DFT results

We ran DFT-r2SCAN on HfRe in Pm-3m and found that its bulk modulus B0 is 218 GPa.

When TaRe in Pm-3m, No. 221 is calculated with DFT-r2SCAN, the bulk modulus B0 is 299 GPa.